DFT results

When Al_C in 4H-CSi (4H, Al on the C(h) site, off-center (interstitial–vacancy-like), q = +4, 1 unpaired electron, 1×10²⁰ cm⁻³, no free-carrier scattering, direction-averaged) is calculated with r²SCAN + T-matrix and Boltzmann transport (remark: this method missed its lab check on dopants that give free carriers; the defect's scattering is probably a little low; leaves out scattering by the defect's spin or reorientation; rough, as its electronic state depends on the k-points), the lattice thermal conductivity at 300 K (free paths limited by boundaries to 20 nm) is 20.3 W/(m K), the lattice thermal conductivity at 300 K (free paths limited by boundaries to 100 nm) is 36.6 W/(m K) and the lattice thermal conductivity at 300 K (free paths limited by boundaries to 1000 nm) is 57.4 W/(m K).

We ran r²SCAN + T-matrix and Boltzmann transport on C_In in wurtzite InN [P6_3mc, hexagonal] (q = +1, C relaxed off-site, no electron–phonon scattering, defect density 1e20 cm⁻³) (remark: this method missed its lab check on dopants that give free carriers; the defect's scattering is probably a little low) and found that its lattice thermal conductivity at 300 K (perpendicular to c) is 23.5 W/(m K) and its lattice thermal conductivity at 300 K (along c) is 29.5 W/(m K).

When Mo_Zn in B4 OZn (1 × 10^20 defects per cm^3, each with charge +2 and 2 unpaired electrons, no scattering by free carriers, mean over crystal directions) is calculated with r²SCAN + T-matrix and Boltzmann transport (remark: this method missed its lab check on dopants that give free carriers; leaves out scattering by the defect's spin or reorientation; rough, as an atom is too loosely held to be harmonic; its structure depends on the supercell's size), the lattice thermal conductivity at 300 K (with only the defect's mass change) is 44.9 W/(m K).

When Nb on Ga's site in beta-Ga2O3 [C2/m] (octahedral Ga site, charge +1, 1 unpaired electron, no free-carrier scattering, 1e20 defects/cm³, averaged over directions) is calculated with r²SCAN + T-matrix and Boltzmann transport (remark: this method missed its lab check on dopants that give free carriers; leaves out scattering by the defect's spin or reorientation), the lattice thermal conductivity at 300 K (with only the defect's mass change) is 18.5 W/(m K).

When Sb_Zn in rhombohedral GaInO4Zn [R3m, rhombohedral] (ordered cell, defect charge +2, 1 unpaired e⁻, free-carrier scattering omitted, n_d = 1e20 cm⁻³, isotropic average) is calculated with HSE06 (partly with r²SCAN force constants) + T-matrix and Boltzmann transport (remark: the same calculation in r2SCAN missed its lab check on dopants that give free carriers; leaves out scattering by the defect's spin or reorientation; the real, disordered material conducts heat much less well), the lattice thermal conductivity at 300 K (with only the defect's mass change) is 21.9 W/(m K).